Computed values

r2SCAN gives CrPt$_{8}$ intermetallic in I4/mmm, no. 139 an ε$_{2}$ at 3 eV excluding the intraband (Drude) term of 15 and an ε$_{2}$ at 5 eV excluding the intraband (Drude) term of 4.8.

r2SCAN gives MnZn2Al in P4/mmm an ε$_{2}$ at 3 eV excluding the intraband (Drude) term of 10 and an ε$_{2}$ at 5 eV excluding the intraband (Drude) term of 12.

r2SCAN gives Hf$_{3}$TiZn$_{2}$ intermetallic in P4mm, no. 99 an ε$_{2}$ at 3 eV excluding the intraband (Drude) term of 16 and an ε$_{2}$ at 5 eV excluding the intraband (Drude) term of 8.2.

r2SCAN predicts that lithium magnesium platinum silicide (Li$_{2}$MgPt$_{2}$Si$_{2}$) in R$\bar{3}$m, no. 166 has an ε$_{2}$ at 0.5 eV excluding the intraband (Drude) term of 15, an ε$_{2}$ at 0.75 eV excluding the intraband (Drude) term of 20, an ε$_{2}$ at 1 eV excluding the intraband (Drude) term of 9.1, an ε$_{2}$ at 1.25 eV excluding the intraband (Drude) term of 12, an ε$_{2}$ at 1.5 eV excluding the intraband (Drude) term of 15 and an ε$_{2}$ at 2 eV excluding the intraband (Drude) term of 12.

r2SCAN gives cobalt gallium germanide (Co$_{2}$GaGe) in P4/mmm, no. 123 an ε$_{2}$ at 3 eV excluding the intraband (Drude) term of 8.7 and an ε$_{2}$ at 5 eV excluding the intraband (Drude) term of 13.

r2SCAN predicts that Ca2PtAl3 in P63/mmc has an ε$_{2}$ at 3 eV excluding the intraband (Drude) term of 13 and an ε$_{2}$ at 5 eV excluding the intraband (Drude) term of 6.4.

r2SCAN predicts that YAg6Ge2 in P4/mmm has an ε$_{2}$ at 0.5 eV excluding the intraband (Drude) term of 86, an ε$_{2}$ at 0.75 eV excluding the intraband (Drude) term of 67, an ε$_{2}$ at 1 eV excluding the intraband (Drude) term of 31, an ε$_{2}$ at 1.25 eV excluding the intraband (Drude) term of 23, an ε$_{2}$ at 1.5 eV excluding the intraband (Drude) term of 19 and an ε$_{2}$ at 2 eV excluding the intraband (Drude) term of 13.

r2SCAN gives MgHfIrPt intermetallic in F$\bar{4}$3m, no. 216 an ε$_{2}$ at 3 eV excluding the intraband (Drude) term of 9.1 and an ε$_{2}$ at 5 eV excluding the intraband (Drude) term of 11.